{"formula": "intermediate in the aqueous cleavage of the Si-O bond of Si(OH)2-O in the ring Si(OH)2O(SiH2O)3 (a cluster model of SiO2) by H2F3⁻", "case": "3 further explicit waters, etchant at 1 mol/L, associative path; at this point: adduct", "xc": "B3LYP-D4/C-PCM", "Si–O_LG distance (LG: leaving group) [Å]": 1.792, "silicon–fluorine distance in the new bond [Å]": 1.707, "new bond–leaving group bond angle [°]": 176}
{"formula": "β-Ga2O3", "case": "Co on the Ga site (Co_Ga), Ga site in a shell of 6 O, mean radius 2.00 Å, charge states 0 and -1 with net moments of 2 μB and 3 μB respectively, the 0 state being metastable", "xc": "r²SCAN + one-dimensional multiphonon theory with HSE06 coupling", "remark": "a lower electronic state was found; the host also self-traps holes; from an extrapolated curve; other routes probably dominate; such values missed their lab check badly, and real capture can be far faster", "direct multiphonon hole capture cross-section at 300 K, charge state -1 [cm²]": 3.6e-16}